Calculated properties

With PBEsol, we obtain for tetragonal In<sub>2</sub>ZnLa<sub>3</sub> (space group P4/mmm) a heat of formation of -0.44 eV/atom.